Crystal  Theory  Calculated E_gap [eV]
α-AlAsO4  r2SCAN  5.0